| compound | system | functional | remark | result |
|---|---|---|---|---|
| bare tungsten(110) | reaction C2H6Si* → CH3* + CH3Si* at a full inhibitor layer of dichlorodimethylsilane (bound by SiMe2Cl2 → SiC2H6* + 2 Cl*; 2.0 per nm²), lateral cell area: 1.48 nm² | transition-state theory on rev-vdW-DF2//r²SCAN+rVV10 | r2SCAN+rVV10 missed its lab check on layers' densities and losses; other bonds change too; with estimated vibrations | Arrhenius activation energy of the forward reaction (250 °C) 0.37 eV; log10 of the rate constant of the forward reaction in s⁻¹ (250 °C) 9.7; log10 of the forward rate per site in s⁻¹, ignoring the reverse reaction (250 °C) 9.7 |
| bare copper(110) | reaction C5H14NSi* → CH2* + C4H12NSi* at a full inhibitor layer of (dimethylamino)trimethylsilane (bound by SiMe3(NMe2) → SiC5H14N* + ½ H2; 1.9 per nm²), lateral cell area: 1.08 nm² | transition-state theory on r²SCAN+rVV10 | this method missed its lab check on layers' densities and losses; the saddle may be that of another motion; with estimated vibrations | Arrhenius activation energy of the forward reaction (250 °C) 1.38 eV; log10 of the prefactor of the forward reaction in s⁻¹ (250 °C) 13.6; log10 of the rate constant of the forward reaction in s⁻¹ (250 °C) 0.2; log10 of the forward rate per site in s⁻¹, ignoring the reverse reaction (250 °C) 0.2 |